First-principles data

Al4Au4Er3 [Immm]; r²SCAN; modulus of rigidity 49 GPa; Young's modulus (Y) 129 GPa
W7TiS16 [R3m]; HSE06+D3; theoretical band-gap energy 0.00 eV
C15 Rh2Ca; r2SCAN+rVV10; crystallographic density Dx 7.82 g/cm^3; energy above the convex hull of competing phases 6 meV per atom; cohesive energy (E_coh) 5.02 eV/atom; total DOS at the Fermi energy 0.84 per eV per atom
GdLa2O3 [P-3m1]; HSE06; theoretical band-gap energy 0.00 eV
β-Al3Y [R-3m]; r²SCAN; average volume per atom 19.4 Å3/atom
(001) Li12Na3KSi4O16 surface [I4/m]; r²SCAN; E_surf 0.81 J/m2
AlFePa [C2/m]; r2SCAN, from the Fermi surface; directionally averaged Drude plasma energy 2.24 eV
MnNi2Te3 [Pmmn]; r2SCAN+rVV10; crystallographic density Dx 6.98 g/cm^3; energy above the convex hull of competing phases 94 meV per atom; cohesive energy (E_coh) 3.67 eV/atom; total DOS at the Fermi energy 0.61 per eV per atom